DFT results

Bi2WO7 (Cm, no. 8)
functional: r2SCAN+rVV10
maximum local magnetic moment: 0.58 μB
magnetization: 0.00 T
energy advantage of parallel spin alignment over the best alternative arrangement: -2 meV per magnetic atom

SeO2 (Cmce)
functional: r2SCAN+rVV10
net magnetic moment μ: 0.00 μ_B/atom

Al2HfS5 (P-3m1)
functional: r2SCAN+rVV10
mass density: 3.95 g/cc
decomposition energy ΔEd (compound minus competing phases): 34 meV per atom
E_coh per atom: 5.13 eV/atom
total DOS at the Fermi energy: 0.10 per eV per atom

BaPdSc2O6 (Cmcm, no. 63)
functional: r2SCAN+rVV10
volume per atom: 14.2 Å3/atom

TiIn2Sn (Pmma, no. 51)
functional: r²SCAN
computed VBM–CBM gap: 0.00 eV

wurtsalt ZnZrN2 (P3m1)
functional: diffusion Monte Carlo on cohesion (with LDA's fixed nodes, against r2SCAN)
ΔE_coh (DMC − DFT): -0.13 eV/atom

NbB(110) (I4_1/amd, no. 141)
functional: r²SCAN
workfunction: 4.12 eV
observed: NbB (Cmcm): work function = 3.58 eV (extrapolated to 0 K from linear high-temperature dependence)

B20 CrGe (P2_13, no. 198)
functional: PBEsol
rigidity modulus: 101 GPa
Young's modulus: 253 GPa

InMoO3 (Pc)
functional: r²SCAN
computed VBM–CBM gap: 0.00 eV

Ni7O8 (Fm-3m, no. 225), transition: Néel
functional: HSE06 fit to orders
T_N^MF (HSE06, energy mapping): 403 K
θCW (HSE06, fit to magnetic configurations): -397 K
width of the magnon spectrum from mapping HSE06 energies of magnetic orders onto a spin model: 108 meV
HSE06 magnon velocity vm by the energy-mapping method: 36.6 km/s

YZnGaO4 (P1, no. 1)
functional: r²SCAN
net magnetic moment μ: 0.00 μ_B/atom

Mn2VS4 (P4_122, no. 91)
functional: r2SCAN+rVV10
formation energy from the elements: -1.07 eV/atom